Calculated properties

1. rubidium bisulfide (R3m), neutral interstitial Rb (Rb_i), 36-atom cell: DFT (r2SCAN) highest spin magnetic moment among all atomic sites 0.099 Bohr magnetons
2. Ga3FeN4 (P-43m): PBEsol+SOC (remark: not the ground state) highest spin magnetic moment among all atomic sites 3.736 Bohr magnetons, maximum on-site orbital magnetic moment (absolute value) 0.022 Bohr magnetons
3. europous iodide (P2_1/c), (0 0 1) slab, 7.7 Å film: PBEsol+SOC highest spin magnetic moment among all atomic sites 6.665 Bohr magnetons, maximum on-site orbital magnetic moment (absolute value) 0.050 Bohr magnetons
4. Ba2TbSbO6 (Fm-3m), (1 1 0) slab, 6.0 Å film: DFT (PBEsol) highest spin magnetic moment among all atomic sites 5.699 Bohr magnetons
5. MnBiS2Cl (Pnma), neutral Cl vacancy (VCl), 40-atom cell: DFT (PBEsol) (remark: not the ground state) highest spin magnetic moment among all atomic sites 4.305 Bohr magnetons
6. MgV2P2O10 (C2/m), neutral P interstitial, 30-atom cell: DFT (PBEsol) (remark: doubtful) highest spin magnetic moment among all atomic sites 1.847 Bohr magnetons
7. ordered CrAl0.5In0.5Se3 (Cm): vdW-DF-cx highest spin magnetic moment among all atomic sites 3.028 Bohr magnetons
8. hexagonal cesium trichlorovanadate(II), (11-20) slab, 14.4 Å film: DFT (PBEsol) (remark: not the ground state) highest spin magnetic moment among all atomic sites 1.887 Bohr magnetons
9. H2VO3 (C2/c): r2SCAN+D3(BJ) highest spin magnetic moment among all atomic sites 0.802 Bohr magnetons
10. Ti3V3C5N (P4/mmm): hybrid DFT (HSE06) highest spin magnetic moment among all atomic sites 1.236 Bohr magnetons
11. samarium oxide fluoride (Pnma), (0 0 1) slab, 6.8 Å film: DFT (PBEsol) highest spin magnetic moment among all atomic sites 4.951 Bohr magnetons
12. Ca2LaFeO6 (R-3), Mn substituting for Fe, 1 in 4: DFT (r2SCAN) (remark: not the ground state) highest spin magnetic moment among all atomic sites 2.564 Bohr magnetons
13. Hf3VS2Se6 (Cm): HSE06+D3(BJ) highest spin magnetic moment among all atomic sites 1.190 Bohr magnetons
14. Mg2Co3CuO8 (R3m): DFT (r2SCAN) highest spin magnetic moment among all atomic sites 0.570 Bohr magnetons
15. ordered Sc0.5In0.5N (C2/c), substitutional C on the N site (CN) (next to 3 In and 3 Sc), 1 in 16: r2SCAN+D3(BJ) highest spin magnetic moment among all atomic sites 0.402 Bohr magnetons
16. YMnC2 (P63/mmc), (11-20) surface, 8.4 Å film: HISS (remark: doubtful: the result may have an error that comes from the set-up or the analysis) highest spin magnetic moment among all atomic sites 3.347 Bohr magnetons
17. BaVF6 (R-3m), (11-20) slab, 3.7 Å film: DFT (PBEsol) highest spin magnetic moment among all atomic sites 0.810 Bohr magnetons
18. Rb2NaMnH6 (P-3m1), (11-20) slab, 5.9 Å film: DFT (PBEsol) (remark: doubtful: two programs disagree under PBEsol) highest spin magnetic moment among all atomic sites 1.669 Bohr magnetons
19. Cs6Cd6SCl11Br6 (C2/m): optB86b-vdW highest spin magnetic moment among all atomic sites 0.482 Bohr magnetons
20. AgMnSe2 (P-3m1), (10-10) surface, 9.8 Å film: hybrid DFT (HSE06) highest spin magnetic moment among all atomic sites 4.481 Bohr magnetons
21. Na2UO3 (C2/m), (0 1 0) slab, 5.1 Å film: rVV10+U highest spin magnetic moment among all atomic sites 1.229 Bohr magnetons
22. RbLiRhF6 (P312), (11-20) surface, 7.9 Å film: DFT (PBEsol) highest spin magnetic moment among all atomic sites 0.632 Bohr magnetons
23. CuV2F12 (P-1): DFT-LDA highest spin magnetic moment among all atomic sites 0.660 Bohr magnetons
24. U2CrN3 (Immm), (0 1 0) slab, 3.7 Å film: DFT (PBEsol) (remark: doubtful) highest spin magnetic moment among all atomic sites 2.481 Bohr magnetons
25. Ti2BrI5 (Amm2): r2SCAN+D3(BJ) highest spin magnetic moment among all atomic sites 0.924 Bohr magnetons
26. double perovskite Ca2FeSbO6: SOGGA (remark: not the ground state) highest spin magnetic moment among all atomic sites 3.978 Bohr magnetons
27. MnFeS3 (P2_1/m), (0 1 0) slab, 9.7 Å film: HSEsol highest spin magnetic moment among all atomic sites 3.378 Bohr magnetons
28. CaFeIrP2 (I-4m2), (100) surface, 3.9 Å film: hybrid DFT (HSE06) (remark: doubtful: the cells may differ in a second way, such as a distortion that only some of them made, so their differences needn't come from the stated change) highest spin magnetic moment among all atomic sites 2.899 Bohr magnetons
29. CsRb3RhO4 (Cm): DFT (PBEsol) highest spin magnetic moment among all atomic sites 1.538 Bohr magnetons, median optical transition energy 5.205 eV, ΔE_mix vs. C2/m Cs4RhO4 and C2/m Rb4RhO4 4.732 meV atom⁻¹
30. Bi4Si3O12 (I-43d), W substituting for Bi, 1 in 8: HISS (remark: doubtful: the result may have an error that comes from the set-up or the analysis) highest spin magnetic moment among all atomic sites 1.644 Bohr magnetons
31. CoTeBr (Pmmn): PBEsol+SOC highest spin magnetic moment among all atomic sites 0.000 Bohr magnetons
32. MgMnCo3O8 (C2): DFT (r2SCAN) highest spin magnetic moment among all atomic sites 2.813 Bohr magnetons